formula & symmetry & theory & result \\
\hline
orthorhombic Ba$_7$Se$_5$S & Cmcm, #63 & r2SCAN+rVV10 & shortest Ba–Se distance 3.18 Å; shortest Ba–S distance 3.29 Å \\
hexagonal ZrAl$_2$B$_6$ & P6/mmm, #191 & DFT-r2SCAN & shear modulus G 138 GPa; tensile modulus 339 GPa; negative ratio of transverse to axial strain 0.23; crystal density 4.23 g/cc; B 204 GPa; Ranganathan–Ostoja-Starzewski anisotropy index 0.93 \\